Simulation summary

Formula  Symmetry  Functional  Electron effective mass [mₑ]
C4H12BrN  P4/nmm  r2SCAN+rVV10  0.79
TiGeSe6  C2/m, no. 12  r2SCAN+rVV10  0.23